Calculations on neutral v_Zr (site 1 of 3) in tetragonal Zr3NbAl12 (P4mm, #99) (64-atom cell, from the pure elements) with r2SCAN+SOC yield a defect formation energy of 2.8 eV.